Simulation summary

compound & method & GB segregation free energy [eV] & strongest segregation energy [eV] & solute misfit volume [Å3] \\
\hline
Cu(Cl) alloy at 900 K & DFT-r2SCAN & -1.04 & -1.34 & 8.57 \\
Zn in Cu at 550 K & DFT-r2SCAN & -0.129 & -0.183 & 1.91 \\
Sr in Cu at 550 K & DFT-r2SCAN & -1.96 & -2.33 & 20.6 \\
Cu(F) alloy at 650 K & DFT-r2SCAN & -0.923 & -1.23 & 0.606 \\
Cu(W) alloy at 550 K & DFT-r2SCAN & -0.357 & -0.516 & 5.81 \\
Cu(Pd) alloy at 550 K & DFT-r2SCAN & -0.191 & -0.374 & 4.03 \\
Cu(K) alloy at 650 K & DFT-r2SCAN & -1.81 & -1.99 & 16.7 \\
Os in Cu at 600 K & DFT-r2SCAN & -0.164 & -0.255 & 3.76 \\
Ag(Sr) alloy at 750 K & DFT-r2SCAN & -0.830 & -1.09 & 18.2 \\
Cu(As) alloy at 750 K & DFT-r2SCAN & -0.595 & -0.862 & 5.12 \\